Calculated properties

| Formula | Symmetry | System | Method | Adsorption energy of CO in the random phase approximation [eV] |
|---|---|---|---|---|
| BeZrSi | P6₃/mmc | (112̄0) face | RPA, on RPBE's structures | -1.08 |
| padmaite (PdBiSe) | - | (100) face, sites: 1 | RPA, on RPBE's structures | -0.38 |
| AlTa₄Ge | I422 | (112) face | RPA, on RPBE's structures | -1.82 |
| Ta4NbC4 | I4/m | (001) surface | RPA, on RPBE's structures | -2.05 |
| cupric thiocyanate (Cu(SCN)₂) | P1̄ | (001) face, sites: 1 | the study of adsorption in the RPA (on RPBE's orbitals and r2SCAN+rVV10's structures) | -0.09 |
| D022 titanium trialuminide | - | (112) face, sites: 2 | RPA, on RPBE's structures | -1.13 |
| Nb2CS2 | R-3m | (0001) surface | RPA, on RPBE's structures | -0.06 |
| AlNi₂Y₂ | Immm | (001) face | RPA, on RPBE's structures | -1.07 |
| L12 Al₃Lu | - | (111) face | RPA, on RPBE's structures | -0.64 |
| Al₃ZnHf₂ | R3̄m | (101̄1) face | RPA, on RPBE's structures | -1.98 |
| PtNiLa₂ | Amm2 | (001) face | RPA, on RPBE's structures | -1.57 |
| Ti6PdGaN2 | Fm-3m | (100) surface | RPA, on RPBE's structures | -2.43 |
| Zr2Ir6B | Fm-3m | (111) surface, sites: 2 | RPA, on RPBE's structures | -1.58 |
| zinc silicon nitride (ZnSiN₂) | Pmc2₁ | (010) face, sites: 1 | RPA, on RPBE's structures | -0.35 |
| SnRuSc | I4/mmm | (001) face | RPA, on RPBE's structures | -0.53 |
| IrHfCa | P4/nmm | (001) face | RPA, on RPBE's structures | -1.22 |